Calculated properties

Crystal  System  Functional  Remark  ΔE‡ from the separately adsorbed reactants [eV]
reaction Rh(EtCp)(CO)2* + O* → Rh(CO)2* + cyclo[C(CH2CH3)(O)CHCHCHCH]* on Rh(111) precovered with 7.6 O per nm²  in-plane cell area 1.57 nm²  r2SCAN+rVV10//rev-vdW-DF2  the same calculation in rev-vdW-DF2 missed its lab check on clean surfaces' barriers; the layer rearranges into a higher form than its reference, and a lower one may exist; the layer has a lower arrangement that the search missed; the barrier may be too high, as the path starts above the reactants' lowest state; the search may have missed a lower arrangement of the layer; the path may rise further; the barrier may be too low, as DFT didn't follow the whole path; a lower path may have been missed; only an estimate, as no saddle converged; the slab's lower magnetic state isn't used  3.13
reaction RuF₅* + H* -> RuF₄* + HF* on aluminum-terminated RuAl(100) precovered with 14.9 H/nm²  in-plane cell area 1.07 nm²  rev-vdW-DF2  this method missed its lab check on clean surfaces' barriers; the layer rearranges into a higher form than its reference, and a lower one may exist; only an estimate, as no saddle converged  2.80
reaction Mo(CH2CHCH2)Cp(CO)2* + H* → MoCp(CO)2* + CH3CHCH2* on Mo(321) precovered with 10.8 H per nm²  in-plane cell area 1.67 nm²  r2SCAN+rVV10//rev-vdW-DF2  the same calculation in rev-vdW-DF2 missed its lab check on clean surfaces' barriers; an adsorbate's ring lies on the surface, and has nearly left its metal; the barrier may be too low, as DFT didn't follow the whole path  1.05
reaction Ni(tmeda)Cl2* + H* → Ni(tmeda)Cl* + HCl* on Ni/Si-terminated NiSi(111) precovered with 2.6 H per nm²  1.54 nm² cell, tmeda: tetramethylethylenediamine  RPBE//rev-vdW-DF2  an adsorbed state may be short-lived; the layer rearranges into a higher form than its reference, and a lower one may exist  1.07